Simulation summary

Task: estimate the r2SCAN+U result for the BaMnFeF7 (010) surface in P21/c (F termination above F and Mn).
Answer: shift of the outer F atoms toward the vacuum, relative to the slab midplane 0.47 Å

Task: estimate the r²SCAN result for the Ti2ON (110) surface in P4/mmm (Ti2ON termination above Ti2ON).
Answer: shift of the outer Ti atoms toward the vacuum, relative to the slab midplane -0.14 Å, shift of the outer O atoms toward the vacuum, relative to the slab midplane 0.12 Å and shift of the outer N atoms toward the vacuum, relative to the slab midplane 0.13 Å

Task: estimate the r²SCAN result for the alpha2-trititanium aluminide (10-11) surface (TiAl termination above 2 Ti).
Answer: shift of the outer Ti atoms toward the vacuum, relative to the slab midplane -0.14 Å and shift of the outer Al atoms toward the vacuum, relative to the slab midplane -0.08 Å

Q: What does r2SCAN+rVV10 give for the K6ZnBi5 (011) surface in Pmmn (K termination above KBi and K)?
A: The shift of the outer K atoms toward the vacuum, relative to the slab midplane is -0.11 Å.